DFT results

CaZnOS (P6_3mc, no. 186)
functional: r2SCAN
electron DOS mass mde: 0.29 m0
electron effective density of states (Nc) at 300 K: 3.9e+18 cm^-3
energy separation to the next conduction band: 0.58 eV
valence-band hole effective mass: 1.0 m0
density of states effective mass of holes: 1.8 m0
effective density of states in the valence band at 300 K: 6.1e+19 cm^-3

Cs2YbP2O7 (Cm)
functional: r2SCAN
electron DOS mass mde: 0.48 m0
electron effective density of states (Nc) at 300 K: 8.3e+18 cm^-3
energy separation to the next conduction band: 1.11 eV
energy separation ΔE to the next valence band: 0.00 eV

BiCuP2Se6 (R-3, no. 148)
functional: r2SCAN+rVV10
electron DOS mass mde: 0.29 m0
electron effective density of states (Nc) at 300 K: 3.9e+18 cm^-3
energy separation to the next conduction band: 0.15 eV
valence-band hole effective mass: 1.3 m0
density of states effective mass of holes: 4.3 m0
effective density of states in the valence band at 300 K: 2.2e+20 cm^-3

Yb(SeO3)F (P-1, no. 2)
functional: r2SCAN
electron DOS mass mde: 12 m0
electron effective density of states (Nc) at 300 K: 1.1e+21 cm^-3
separation between the lowest conduction band and the next one of the same spin: 3.91 eV
valence-band hole effective mass: 2.5 m0
density of states effective mass of holes: 3.8 m0
effective density of states in the valence band at 300 K: 1.8e+20 cm^-3

LiSrMoF6 (P312, no. 149)
functional: r2SCAN+U
electron DOS mass mde: 0.37 m0
electron effective density of states (Nc) at 300 K: 5.7e+18 cm^-3
separation between the lowest conduction band and the next one of the same spin: 0.62 eV
E_CBM(opposite spin) − E_CBM: 0.19 eV
valence-band hole effective mass: 38 m0
density of states effective mass of holes: 21 m0

Mo2Te3Se (P-6m2, no. 187)
functional: r2SCAN+rVV10
electron DOS mass mde: 1.2 m0
electron effective density of states (Nc) at 300 K: 3.3e+19 cm^-3
energy separation to the next conduction band: 0.89 eV
valence-band hole effective mass: 1.2 m0
density of states effective mass of holes: 1.9 m0
effective density of states in the valence band at 300 K: 6.4e+19 cm^-3

Cs5TaS4Br2 (Amm2, no. 38)
functional: r2SCAN+rVV10
electron DOS mass mde: 1.8 m0
electron effective density of states (Nc) at 300 K: 5.8e+19 cm^-3
energy separation to the next conduction band: 0.04 eV
valence-band hole effective mass: 4.2 m0
density of states effective mass of holes: 10 m0
effective density of states in the valence band at 300 K: 8e+20 cm^-3

Ag2Zr(PO4)2 (P-3, no. 147)
functional: r2SCAN
electron DOS mass mde: 0.65 m0
electron effective density of states (Nc) at 300 K: 1.3e+19 cm^-3
energy separation to the next conduction band: 0.95 eV
valence-band hole effective mass: 4.9 m0
density of states effective mass of holes: 14 m0
effective density of states in the valence band at 300 K: 1.3e+21 cm^-3